Computed values

NaInSnF6 (space group P312) / PBEsol / E_form: -2.41 eV per atom
La6Cd3In (space group Pmm2, No. 25) / PBEsol / E_form: -0.25 eV per atom
TiTeS (space group Cm) / SCAN+rVV10 / E_form: -1.05 eV per atom
ordered Cs0.5Rb1.5PdH4 (space group P-4, No. 81) / SOGGA (remark: doubtful: it includes the strain energy of another functional's geometry) / E_form: -0.28 eV per atom
GdZn2Al2 (space group I4/mmm) / PBEsol / E_form: -0.43 eV per atom
SrNbO3 (space group P4/mbm, No. 127) / r2SCAN / E_form: -3.10 eV per atom
ordered ZnS0.2Se0.4Te0.4 (space group R3m, No. 160) / r2SCAN / E_form: -0.71 eV per atom
InB2As2Sb (space group Imm2, No. 44) / PBEsol / E_form: 0.21 eV per atom